Computed values

single F atom adsorbed on a free-standing 2H-WS2 monolayer at +2% biaxial strain by DFT-HSE06 -> favored charge state with the Fermi energy at the gap centre 0.00 e, maximum stable charge state 1 e, lowest thermodynamically stable charge state -1 e
free-standing 2H-MoSe2 monolayer containing Fe_Mo beside V_Se by DFT-HSE06 (remark: a charge is only barely stable) -> favored charge state with the Fermi energy at the gap centre 0.00 e, maximum stable charge state 1 e, lowest thermodynamically stable charge state -2 e